Simulation summary

r2SCAN+rVV10 predicts that SrSnSe2 in Pm has a net magnetization of 0.00 Bohr magnetons per atom.
DFT (r2SCAN) predicts that LiBaCl₃ in R3̄c, no. 167 has a crystallographic density Dx of 3.50 g/cm^3, an energy above the convex hull of competing phases of 35 meV/atom and an atomization energy per atom of 4.07 eV/atom.